With HSE06@PBE, we obtain for MgBe2P2 (P-3m1) (-1.6% uniaxial strain along [11-20]) a calculated smallest direct gap of 3.401 eV.
Calculations on CdSb-type SbZn (uniaxial [100] strain of +2%, laterally clamped) with r2SCAN yield a lowest optical phonon at the zone centre (negative if imaginary) of 42.18 cm⁻¹.
Calculations on monoclinic AgAuIn4Sn4 (C2) (+1.6% (010) biaxial strain) with PBE yield a calculated band gap of 0.00 eV.
With PET-OMat-S (machine-learned potential), we obtain for orthorhombic AlN3ScY (Imm2) a volume of 11.8 Å³/atom.
Calculations on rhombohedral Al2InO6Sc (R3) (+2% biaxial strain in (11-20), no Poisson relaxation) with MACE-MPA-0 (machine-learned potential) yield an energy relative to the unstrained cell of 9.266 meV/atom and a mean in-plane stress, positive in tension of 6.898 GPa.
Calculations on tetragonal Al2LaO6Y (I-42m) (-1.5% biaxial strain in (001), no Poisson relaxation) with r2SCAN yield an energy relative to the unstrained cell of 7.749 meV/atom and a mean in-plane stress, positive in tension of -7.731 GPa.
Calculations on orthorhombic ordered GeS0.5Se0.5 (Pmn21) with r2SCAN yield a hole mass (harmonic mean over directions) of 0.298 m_e.
With LDA, we obtain for trigonal ordered MoS0.5SeTe0.5 (P3m1) (P3m1 ordering, 23% unlike pairs) a calculated band gap of 0.41 eV.
Calculations on trigonal AuBIN (P3m1) with r2SCAN yield a density of states within about 0.2 eV of the Fermi level of 0.197 states/eV per atom and a mean Fermi velocity of 2.225 10⁵ m/s.
With PBEsol, we obtain for PdNi7Ge4Si4 (Pm) (+2.25% biaxial strain in the (001) plane) a calculated band gap of 0.00 eV.
Calculations on W3MoSi8 (C2/m) with PBEsol yield a formation energy of -0.49 eV/atom.
With PBE+D3(BJ), we obtain for trigonal HfS2Se6Sn3 (P3m1) a mean electron effective mass of 0.49 m_e.
Calculations on rhombohedral C5Mo2V2W (R-3m) with PBEsol yield a density of states within about 0.2 eV of the Fermi level of 0.481 states/eV per atom.
With PBE+U, we obtain for MnNiTi2O6 (R3) a formation energy of -2.78 eV/atom.
Calculations on monoclinic Ge6Si5Sn (Cm) ([010] axis strained uniaxially by +1%) with GFN1-xTB (tight binding) (remark: doubtful: the gap is so narrow that the bands may be inverted) yield a mean electron effective mass of 0.32 m_e.
With PBE+D3(BJ), we obtain for trigonal ordered GaTe0.25Se0.75 (P3m1) ([1-100] axis strained uniaxially by -0.75%) a lattice constant a of 3.838 Å, a lattice constant c of 32.21 Å, a density of 5.174 g/cm³, a mean distance to the nearest neighbour of 2.489 Å, a shortest distance from Ga to its first shell of neighbours of 2.443 Å and a longest distance from Ga to its first shell of neighbours of 2.620 Å.